Calculations on Mg2SnS4 in I-42m (under biaxial strain of +2.4% in the (100) plane) with LDA yield an energy relative to the unstrained cell of 2.702 meV/atom and a mean in-plane stress, positive in tension of 0.716 GPa.
With PBEsol, we obtain for USn in R-3m (uniaxial [0001] strain of +2.4%) (remark: doubtful) an energy relative to the unstrained cell of 7.366 meV/atom.
With PET-OMAD-S (machine-learned potential), we obtain for LaYNi2Ge4 in Amm2 (under biaxial strain of +1.5% in the (001) plane) an energy relative to the unstrained cell of 2.636 meV/atom and a mean in-plane stress, positive in tension of 1.655 GPa.
Calculations on In5GaP3Sb3 in P3m1 (uniaxial ε_[0001] = +2.4%, ε⊥ = 0) with PET-MAD-S 1.6 (machine-learned potential) yield an energy relative to the unstrained cell of 5.260 meV/atom and a uniaxial stress, positive in tension of 2.381 GPa.
Calculations on La3NbO7 in Cmcm (uniaxial ε_[010] = +2.4%, ε⊥ = 0) with PBEsol yield an energy relative to the unstrained cell of 3.970 meV/atom and a uniaxial stress, positive in tension of 3.917 GPa.
With r2SCAN, we obtain for BaSrHfS4 in Cmmm (biaxially strained by +1% in the (001) plane, cell otherwise fixed) an energy relative to the unstrained cell of 2.368 meV/atom and a mean in-plane stress, positive in tension of 1.385 GPa.
Calculations on NbV3Mo2Si2 in Pmm2 (uniaxial [010] strain of +1.5%) with MACE-MPA-0 (machine-learned potential) yield an energy relative to the unstrained cell of 3.292 meV/atom and a uniaxial stress, positive in tension of 4.801 GPa.
Calculations on AgZn5 in Cmmm (+2.4% biaxial strain in the (001) plane) with PBEsol (remark: doubtful) yield an energy relative to the unstrained cell of 4.832 meV/atom.